- PdV2O6 (No. 2), in the CuV2O6 lattice: HSE06 calculated band-gap energy 2.2 eV
- Sr3Ca2ZnN3Cl3 (No. 8): PBEsol calculated band-gap energy 2.1 eV
- cubic KTaO3: PBEsol calculated band-gap energy 2.1 eV [observed: band gap = 3.5 eV (n-type)]
- In2AlP2Sb (No. 156): HSE06 (remark: doubtful) calculated band-gap energy 0.2 eV